First-principles data

Crystal  Space group  System  Functional  Remark  Result
CrW2CN2  C2  at 5 GPa  PET-OMat-S (machine-learned potential)  -  lowest ω_opt(Γ) (< 0 if imaginary) 216.8 1/cm
GaIn2Na3O6  C2/m  -  DFT (PBEsol)  -  lowest ω_opt(Γ) (< 0 if imaginary) 80.27 1/cm
CuMgSe4Zn2  I-42m  lattice fixed to that of MgAgZn2Se4  PET-OMAD-S (machine-learned potential)  -  lowest ω_opt(Γ) (< 0 if imaginary) 72.74 1/cm
C4GeSi3Sn2  R3m  under 4.5 GPa pressure  PET-OMAD-S (machine-learned potential)  -  lowest ω_opt(Γ) (< 0 if imaginary) 64.38 1/cm
PPbSr  P4/nmm  under 4.5 GPa pressure  optB88-vdW  -  lowest ω_opt(Γ) (< 0 if imaginary) 37.03 1/cm
S5SeW3  P3m1  -  r²SCAN+D3(BJ)  -  lowest ω_opt(Γ) (< 0 if imaginary) 20.80 1/cm
GeHfO8Si2  Cmmm  -  DFT (PBEsol)  -  lowest ω_opt(Γ) (< 0 if imaginary) 74.77 1/cm; orientationally averaged electronic relative permittivity ε_r,∞ 4.225; mean phonon thermal conductivity κ_ph at a temperature of 300 K 11.93 W/m·K; Tr(κ_L)/3 at 300 K with zero isotopic mass variance 12.05 W/m·K; direction-averaged n(0) 2.055
S2SeTe3Zn6  Cm  -  DFT (PBEsol)  -  lowest ω_opt(Γ) (< 0 if imaginary) 38.53 1/cm
Cd2S2Se3Zn3  R3m  under biaxial strain of -1% in the (11-20) plane  Stillinger-Weber (force field)  -  lowest ω_opt(Γ) (< 0 if imaginary) 46.68 1/cm
As4GeMg2Pb  I-4  -  MACE-MPA-0 (machine-learned potential)  -  lowest ω_opt(Γ) (< 0 if imaginary) 45.27 1/cm
GaSSbSe2  P3m1  -  rVV10  -  lowest ω_opt(Γ) (< 0 if imaginary) -36.11 1/cm
CdSnO2  I-42d  on the lattice of CdZnO2  DFT (r2SCAN)  -  lowest ω_opt(Γ) (< 0 if imaginary) -234.4 1/cm
IrNbSi  F-43m  -  DFT (PBEsol)  -  lowest ω_opt(Γ) (< 0 if imaginary) 236.4 1/cm; n_e − n_o 0.000
Al5BiP3Sb  R3m  strained +1.8% in shear between [1-100] and [0001]  DFT (r2SCAN)  -  lowest ω_opt(Γ) (< 0 if imaginary) 35.66 1/cm
FeLa2O6Zn  R-3  under 10 GPa pressure  CHGNet 0.3.0 (machine-learned potential)  -  lowest ω_opt(Γ) (< 0 if imaginary) -50.44 1/cm
TaMoIr2  Cmmm  -  DFT (PBEsol)  -  lowest ω_opt(Γ) (< 0 if imaginary) 85.18 1/cm; electron-phonon interaction constant lambda 0.549; electronic mean free path at T = 300 K 7.028 nm
PdTiZr  P4/nmm  under biaxial strain of -1.6% in the (001) plane  DFT (r2SCAN)  -  lowest ω_opt(Γ) (< 0 if imaginary) 79.64 1/cm
MgCdZnS3  R3m  -  DFT (PBEsol)  -  lowest ω_opt(Γ) (< 0 if imaginary) 43.68 1/cm; orientationally averaged electronic relative permittivity ε_r,∞ 5.420; mean phonon thermal conductivity κ_ph at a temperature of 300 K 8.379 W/m·K; lattice thermal conductivity κ_⊥ (normal to c) at 300 K 9.623 W/m·K; c-axis phonon thermal conductivity κ_ph at T = 300 K 5.891 W/m·K; Tr(κ_L)/3 at 300 K with zero isotopic mass variance 8.681 W/m·K
Mg2PRb2Sb  P4mm  -  DFT (PBEsol)  -  lowest ω_opt(Γ) (< 0 if imaginary) 63.19 1/cm
CaZn2P  Cm  -  DFT (PBEsol)  -  lowest ω_opt(Γ) (< 0 if imaginary) 93.14 1/cm
CoTi3  P63/mmc  -  PET-OMat-S (machine-learned potential)  -  lowest ω_opt(Γ) (< 0 if imaginary) -142.5 1/cm
IrTa3  Pm-3n  lattice fixed to that of Mo3Ir  DFT (PBEsol)  -  lowest ω_opt(Γ) (< 0 if imaginary) 110.8 1/cm
In2S3  Imm2  -  DFT (PBEsol)  -  lowest ω_opt(Γ) (< 0 if imaginary) 38.08 1/cm
AlMg2Sn  I4/mmm  -  DFT (PBEsol)  -  lowest ω_opt(Γ) (< 0 if imaginary) 133.1 1/cm; phonon-limited in-plane resistivity ρ_ab at 300 K 6.156 μΩ-cm; ρ_c (phonon-limited, 300 K) 9.106 μΩ-cm; electron-phonon interaction constant lambda 0.525; electronic mean free path at T = 300 K 11.97 nm
CaSn2  P-3m1  +3% strain applied along the [11-20] axis  DFT (r2SCAN)  -  lowest ω_opt(Γ) (< 0 if imaginary) 127.2 1/cm
Sb2SnTe4  R-3m  under biaxial strain of -2.4% in the (0001) plane  DFT-LDA  -  lowest ω_opt(Γ) (< 0 if imaginary) 38.24 1/cm
rock-salt AsIn  -  -1.5% strain applied along the [110] axis  GFN1-xTB (tight binding)  -  lowest ω_opt(Γ) (< 0 if imaginary) 203.6 1/cm
CdCl6SbTl  P312  -  DFT (PBEsol)  -  lowest ω_opt(Γ) (< 0 if imaginary) 24.82 1/cm; orientationally averaged electronic relative permittivity ε_r,∞ 3.870; direction-averaged n(0) 1.967; n_e − n_o -0.087
Ni2PdRu  P4/mmm  -  hybrid DFT (HSE06)  doubtful: a missing or small moment may come from starting with too little spin, or none  lowest ω_opt(Γ) (< 0 if imaginary) 154.9 1/cm
C54-Si2Ti  -  -  MACE-MPA-0 (machine-learned potential)  -  lowest ω_opt(Γ) (< 0 if imaginary) 181.9 1/cm
Ca3MgO4  P-43m  lattice fixed to that of MgCd3O4  MACE-MPA-0 (machine-learned potential)  -  lowest ω_opt(Γ) (< 0 if imaginary) 154.4 1/cm
IrOsSe6Sr  P312  -  hybrid DFT (HSE06)  -  lowest ω_opt(Γ) (< 0 if imaginary) -54.10 1/cm